beta-Si3N4, (O_i–V_Si) defect complex, charge -3, spin 1/2, about Cs symmetry, nucleus: N with 1 O at 1.33 Å and 2 Si at 1.75 Å, 1.33 Å from the atom with the most spin by PBEsol on HSE06 geometries => isotropic part of the nitrogen-14 hyperfine tensor 17.3 MHz, axial part b of the ¹⁴N hyperfine interaction (A∥ = a_iso + 2b) 13.4 MHz, ¹⁴N quadrupole coupling constant e²qQ/h 3.77 MHz, spin-up minus spin-down electron count in the atom's Voronoi cell 0.264 electrons